Within LDA, wurtzite Al0.67Sc0.33N containing 16.7 at.% gallium relative to total cations ((0001) film at +3% biaxial strain, one quasi-random Al24Sc16Ga8N48 cell) (remark: the same calculation in r2SCAN+rVV10 missed its lab check) is found to have an electromechanical coupling kt² of 40.3 %.
wurtzite-type GaN with zinc substituted on 12.5% and hafnium on 12.5% of the cation sites (stress-free, one quasi-random Ga36Zn6Hf6N48 cell) was studied in r2SCAN+rVV10 (remark: not checked against measurements), where its electromechanical coupling kt² equals 6.0 %.
Within LDA, wurtzite AlN containing 16.7 at.% lutetium relative to total cations ((0001) film at +3% biaxial strain, one quasi-random Al40Lu8N48 cell) (remark: the same calculation in r2SCAN+rVV10 missed its lab check) is found to have an electromechanical coupling kt² of 25.6 %.
wurtzite-type AlN with zinc substituted on 16.7% and titanium on 16.7% of the cation sites ((0001) film at +1% biaxial strain, one quasi-random Al32Zn8Ti8N48 cell) was studied in PBEsol (remark: the same calculation in r2SCAN+rVV10 missed its lab check), where its electromechanical coupling kt² equals 11.9 %.
wurtzite Al0.75Sc0.25N with hafnium substituted on 6.25% of cation sites and a compensating cation-vacancy concentration of 2.08% of cation sites ((0001) film at -1% biaxial strain, one quasi-random Al32Sc12Hf3N48 cell) was studied in r2SCAN+rVV10 (remark: this method missed its lab check), where its electromechanical coupling kt² equals 17.7 %.
Within r2SCAN+rVV10, wurtzite Al0.67Sc0.33N with Mg on 12.5% of the cation sites and compensating vacancies on 4.17% of the N sites (stress-free, one quasi-random Al26Sc16Mg6N46 cell) (remark: this method missed its lab check) is found to have an electromechanical coupling kt² of 27.9 %.
wurtzite-type GaN with calcium substituted on 8.33% and hafnium on 8.33% of the cation sites ((0001) film at 0% biaxial strain, one quasi-random Ga40Ca4Hf4N48 cell) was studied in LDA (remark: not checked against measurements), where its electromechanical coupling kt² equals 4.0 %.
Within PBEsol, wurtzite AlN containing 16.7 at.% scandium relative to total cations ((0001) film at +3% biaxial strain, one quasi-random Al40Sc8N48 cell) (remark: the same calculation in r2SCAN+rVV10 missed its lab check) is found to have an electromechanical coupling kt² of 30.8 %.
Within r²SCAN, wurtzite-phase AlN ((0001) film at +2% biaxial strain) (remark: the same calculation in r2SCAN+rVV10 missed its lab check) is found to have an electromechanical coupling kt² of 11.1 %.
wurtzite Al0.67Sc0.33N with La on 8.33% of the cation sites (stress-free, one quasi-random Al28Sc16La4N48 cell) was studied in PBEsol (remark: the same calculation in r2SCAN+rVV10 missed its lab check), where its electromechanical coupling kt² equals 18.9 %.
Within r²SCAN, wurtzite Al0.83Sc0.17N containing 2.08 at.% lutetium relative to total cations (stress-free, one quasi-random Al39Sc8LuN48 cell) (remark: the same calculation in r2SCAN+rVV10 missed its lab check) is found to have an electromechanical coupling kt² of 11.5 %.
Within PBEsol, wurtzite GaN containing 8.33 at.% indium relative to total cations (stress-free, one quasi-random Ga44In4N48 cell) (remark: not checked against measurements) is found to have an electromechanical coupling kt² of 1.7 %.
Within r2SCAN+rVV10, wurtzite ZnO containing 4.17 at.% calcium relative to total cations (stress-free, one quasi-random Zn46Ca2O48 cell) (remark: not checked against measurements) is found to have an electromechanical coupling kt² of 10.1 %.
Within r²SCAN, wurtzite-type AlN with zinc substituted on 16.7% and hafnium on 16.7% of the cation sites ((0001) film at +3% biaxial strain, one quasi-random Al32Zn8Hf8N48 cell) (remark: the same calculation in r2SCAN+rVV10 missed its lab check) is found to have an electromechanical coupling kt² of 25.0 %.
wurtzite GaN with B on 16.7% of the cation sites ((0001) film at -1% biaxial strain, one quasi-random Ga40B8N48 cell) was studied in r²SCAN (remark: not checked against measurements; functionals disagree widely), where its electromechanical coupling kt² equals 0.0 %.
wurtzite AlN containing 8.33 at.% antimony relative to total cations (stress-free, one quasi-random Al44Sb4N48 cell) was studied in HSE06 (remark: the same calculation in r2SCAN+rVV10 missed its lab check), where its electromechanical coupling kt² equals 1.9 %.
wurtzite AlN with Gd on 8.33% of the cation sites ((0001) film at +2% biaxial strain, one quasi-random Al44Gd4N48 cell) was studied in r²SCAN (remark: the same calculation in r2SCAN+rVV10 missed its lab check), where its electromechanical coupling kt² equals 12.2 %.
wurtzite AlN with Mg on 6.25% of the cation sites and compensating vacancies on 2.08% of the N sites (stress-free, one quasi-random Al45Mg3N47 cell) was studied in LDA (remark: the same calculation in r2SCAN+rVV10 missed its lab check), where its electromechanical coupling kt² equals 9.9 %.
wurtzite GaN containing 8.33 at.% erbium relative to total cations (stress-free, one quasi-random Ga44Er4N48 cell) was studied in HSE06 (remark: not checked against measurements), where its electromechanical coupling kt² equals 3.3 %.
Within PBEsol, wurtzite-type AlN with zinc substituted on 8.33% and silicon on 8.33% of the cation sites ((0001) film at +3% biaxial strain, one quasi-random Al40Zn4Si4N48 cell) (remark: the same calculation in r2SCAN+rVV10 missed its lab check) is found to have an electromechanical coupling kt² of 15.2 %.
wurtzite AlN with 4.17% Ti on the cation sublattice and 4.17% C on the anion sublattice (stress-free, one quasi-random Al46Ti2C2N46 cell) was studied in HSE06 (remark: the same calculation in r2SCAN+rVV10 missed its lab check), where its electromechanical coupling kt² equals 7.2 %.
Within HSE06, wurtzite Al0.75Sc0.25N with 4.17% Hf on the cation sublattice and 4.17% C on the anion sublattice (stress-free, one quasi-random Al34Sc12Hf2C2N46 cell) (remark: the same calculation in r2SCAN+rVV10 missed its lab check) is found to have an electromechanical coupling kt² of 19.5 %.
Within r2SCAN+rVV10, wurtzite Zn0.67Mg0.33O containing 8.33 at.% strontium relative to total cations (stress-free, one quasi-random Zn28Mg16Sr4O48 cell) (remark: not checked against measurements) is found to have an electromechanical coupling kt² of 15.8 %.
wurtzite AlN with B on 16.7% of the cation sites ((0001) film at -3% biaxial strain, one quasi-random Al40B8N48 cell) was studied in r2SCAN+rVV10 (remark: this method missed its lab check; linear only in small strains; functionals disagree widely), where its electromechanical coupling kt² equals 0.4 %.